Computed values

Compound	System	Functional	Remark	Result
boron-containing Σ = 7 (321)[$\bar{1}$11] symmetrical tilt boundary in body-centred cubic W	interstitial, 2.66 solute atoms/nm²	PBEsol + Landauer transport	the same calculation in r2SCAN missed its lab check on pure metals' clean boundaries; the solute changed the boundary's structure; may not be converged	ΔRA relative to the clean boundary 0.13 fΩ m²; area-specific resistance 1.24 fΩ m²; 1 − T̄ (T̄ = mean electron transmission probability) 53.0 %; ballistic Landauer conductance per unit area 0.4285 ×10¹⁵ S/m²
Cl substituting for Si at the Σ9 (221)[1-10] symmetric tilt grain boundary in fluorite CoSi2	number of solute atoms per unit GB area = 0.79 nm⁻²	PBEsol + Landauer transport	the same calculation in r2SCAN missed its lab check on pure metals' clean boundaries; may not be converged	ΔRA relative to the clean boundary -0.030 fΩ m²; area-specific resistance 1.86 fΩ m²; 1 − T̄ (T̄ = mean electron transmission probability) 60.4 %; ballistic Landauer conductance per unit area 0.3247 ×10¹⁵ S/m²
C at the asymmetric 52.2° grain boundary (3 -4 0)/(2 -11 10) (Σ75) in fcc Rh	lowest arrangement found, 1.85 solute atoms per nm²	r2SCAN + Landauer transport	this method missed its lab check on pure metals' clean boundaries	ΔRA relative to the clean boundary 0.031 fΩ m²; area-specific resistance 0.445 fΩ m²; mean reflection coefficient for electrons arriving from the (3 $\bar{4}$ 0) grain 51.1 %; mean reflection coefficient for electrons arriving from the (2 $\bar{1}$1 10) grain 50.6 %; ballistic Landauer conductance per unit area 1.144 ×10¹⁵ S/m²
Cl at the Σ11 (332)[1-10] symmetric tilt grain boundary in bcc Mo	interstitial, 1.07 solute atoms per nm²	LAK + Landauer transport	the same calculation in r2SCAN missed its lab check on pure metals' clean boundaries; may not be converged	ΔRA relative to the clean boundary 0.002 fΩ m²; area-specific resistance 0.959 fΩ m²; 1 − T̄ (T̄ = mean electron transmission probability) 52.6 %; ballistic Landauer conductance per unit area 0.5484 ×10¹⁵ S/m²
Al at the Σ5 (210)[001] symmetric tilt grain boundary in fcc Cu	substituting for Cu, 3.5 solute atoms per nm²	r2SCAN + Landauer transport	this method missed its lab check on pure metals' clean boundaries; may not be converged	ΔRA relative to the clean boundary 0.021 fΩ m²; area-specific resistance 0.162 fΩ m²; 1 − T̄ (T̄ = mean electron transmission probability) 15.8 %; ballistic Landauer conductance per unit area 0.9743 ×10¹⁵ S/m²
interstitial O at the Σ3 (111)[1$\bar{1}$0] STGB in CsCl-structured RuAl	number of solute atoms per unit GB area = 6.49 nm⁻²	PBEsol + Landauer transport	the same calculation in r2SCAN missed its lab check on pure metals' clean boundaries; the functionals differ widely on the added resistance; may not be converged	ΔRA relative to the clean boundary 0.19 fΩ m²; area-specific resistance 1.69 fΩ m²; 1 − T̄ (T̄ = mean electron transmission probability) 70.0 %; ballistic Landauer conductance per unit area 0.4149 ×10¹⁵ S/m²
interstitial C at the asymmetric 70° grain boundary (10 -6 -4 1)/(8 -6 -2 -9) in hcp Ru	site ranked 2 of 94 from the most stable by a learned potential, 0.99 solute atoms per nm²	PBEsol + Landauer transport	the same calculation in r2SCAN missed its lab check on pure metals' clean boundaries	ΔRA relative to the clean boundary -0.039 fΩ m²; area-specific resistance 0.724 fΩ m²; mean reflection coefficient for electrons arriving from the (10 $\bar{6}$ $\bar{4}$ 1) grain 50.2 %; mean reflection coefficient for electrons arriving from the (8 $\bar{6}$ $\bar{2}$ $\bar{9}$) grain 56.2 %; ballistic Landauer conductance per unit area 0.7349 ×10¹⁵ S/m²
Mg substituting for Ni at the Σ3 (112)[1$\bar{1}$0] symmetric tilt grain boundary in CsCl-type NiAl	number of solute atoms per unit GB area = 2.49 nm⁻²	PBEsol + Landauer transport	the same calculation in r2SCAN missed its lab check on pure metals' clean boundaries; may not be converged	ΔRA relative to the clean boundary 0.062 fΩ m²; area-specific resistance 0.342 fΩ m²; 1 − T̄ (T̄ = mean electron transmission probability) 26.4 %; ballistic Landauer conductance per unit area 0.7723 ×10¹⁵ S/m²
C_Si substitutional defect at the (101) twin boundary of MnP-type NiSi	number of solute atoms per unit GB area = 1.98 nm⁻²	PBEsol + Landauer transport	the same calculation in r2SCAN missed its lab check on pure metals' clean boundaries; a lower structure may exist; may not be converged	ΔRA relative to the clean boundary 0.66 fΩ m²; area-specific resistance 2.27 fΩ m²; 1 − T̄ (T̄ = mean electron transmission probability) 58.9 %; ballistic Landauer conductance per unit area 0.2598 ×10¹⁵ S/m²
C substituting for Si at the (011) twin boundary in C54 TiSi$_2$	0.88 solute atoms nm⁻², cell setting with a shortest and c longest	r2SCAN + Landauer transport	this method missed its lab check on pure metals' clean boundaries	ΔRA relative to the clean boundary 0.042 fΩ m²; area-specific resistance 0.866 fΩ m²; 1 − T̄ (T̄ = mean electron transmission probability) 34.6 %; ballistic Landauer conductance per unit area 0.3998 ×10¹⁵ S/m²
Ti-decorated Σ5 (210)[001] symmetric tilt GB in face-centred cubic Ir	substitutional at Ir site, 6.05 solute atoms/nm²	LAK + Landauer transport	the same calculation in r2SCAN missed its lab check on pure metals' clean boundaries; may not be converged	ΔRA relative to the clean boundary 0.769 fΩ m²; area-specific resistance 1.25 fΩ m²; 1 − T̄ (T̄ = mean electron transmission probability) 71.7 %; ballistic Landauer conductance per unit area 0.5719 ×10¹⁵ S/m²
MoSi$_2$ (C11b structure) with Mo replaced by Zn at the (112)[1$\bar{1}$0] STGB	number of solute atoms per unit GB area = 4.89 nm⁻²	r2SCAN + Landauer transport	this method missed its lab check on pure metals' clean boundaries; the solute changed the boundary's structure; the functionals differ widely on the added resistance; may not be converged; sensitive to the cell, as the crystal has few channels	ΔRA relative to the clean boundary -3.9 fΩ m²; area-specific resistance 10.9 fΩ m²; 1 − T̄ (T̄ = mean electron transmission probability) 58.7 %; ballistic Landauer conductance per unit area 0.05380 ×10¹⁵ S/m²
Ru substituting for Al at the (101)[010] symmetric tilt grain boundary in θ-CuAl2	1.08 solute atoms per nm²	r2SCAN + Landauer transport	this method missed its lab check on pure metals' clean boundaries; a lower structure of the clean boundary exists; may not be converged	ΔRA relative to the clean boundary 0.112 fΩ m²; area-specific resistance 0.780 fΩ m²; 1 − T̄ (T̄ = mean electron transmission probability) 43.3 %; ballistic Landauer conductance per unit area 0.5543 ×10¹⁵ S/m²
S at the asymmetric 35.4° grain boundary (1 -4 1)/(-11 -4 5) (Σ27) in L12 Al3Sc	lowest arrangement found, 1.88 solute atoms per nm²	PBEsol + Landauer transport	the same calculation in r2SCAN missed its lab check on pure metals' clean boundaries; the solute changed the boundary's structure; a lower structure may exist	ΔRA relative to the clean boundary 0.21 fΩ m²; area-specific resistance 1.95 fΩ m²; mean reflection coefficient for electrons arriving from the (1 $\bar{4}$ 1) grain 53.3 %; mean reflection coefficient for electrons arriving from the ($\bar{1}$1 $\bar{4}$ 5) grain 52.3 %; ballistic Landauer conductance per unit area 0.2706 ×10¹⁵ S/m²